Simulation summary

TeSeO4 (Pmc2_1, #26) / G0W0 with the Bethe-Salpeter equation (from r²SCAN) / calculated optical band gap (G0W0-BSE): 4.20 eV / lowest direct exciton energy (G0W0+BSE): 4.25 eV / calculated exciton binding energy E_b accounted for in the optical band gap: 0.46 eV